Mg2La2Sb2As in #139 was studied in r2SCAN, where its C33 equals 109.0 GPa, its C44 equals 23.31 GPa, its ν_H equals 0.241, its v_L (polycrystal) equals 4.317 km s⁻¹, its v_t (polycrystal) equals 2.522 km s⁻¹ and its Debye temperature (elastic) equals 271.1 K.